BeZn2CdS4 (No. 111) | r²SCAN | density 4.056 g/cm³ | mean distance to the nearest neighbour 2.246 Å | lattice constant a 5.414 Å | lattice constant c 5.314 Å | mean distance from the S site to its 4 nearest neighbours 2.336 Å
Sr2AuP (No. 166) | r²SCAN | density 5.307 g/cm³ | mean distance to the nearest neighbour 3.096 Å | lattice constant a 4.518 Å | lattice constant c 21.41 Å | mean distance from the P site to its 6 nearest neighbours 3.025 Å